DFT results

W₂S₂SeTe (Cm), atomically thin sheet, 2-layer stack
functional: LDA
remark: doubtful
conduction band minimum below the vacuum level: 5.22 eV